Computed values

We ran PBEsol on Cu2La [P6/mmm, No. 191] and found that its bulk elastic modulus is 75 GPa.